r²SCAN with semicore states gives an O atom (bonded to 1 In and 2 Ga at 1.82 to 2.26 Å) in InGaZnO$_{4}$ in a low-density amorphous state at 5.24 g/cm³ (non-defective cell, melt-quench realization 6) (remark: such values missed their lab check; a learned potential made the glass) an electric quadrupole coupling constant C_Q of the O-17 nucleus of 5.68 MHz.